Calculated properties

## C14H20O6 [P-1]
r²SCAN+rVV10 results
bulk over shear modulus: 2.51
longitudinal sound speed: 3.62 km/s
transverse sound speed: 1.85 km/s
mean sound speed: 2.07 km/s
Debye temperature: 299 K
minimum lattice thermal conductivity: 0.96 W/(m K)